Simulation summary

## cobalt zinc silicide (CoZnSi) [P21/m]
GGA-PBEsol results
average distance from the Zn site to its 10 nearest neighbors: 2.642 angstrom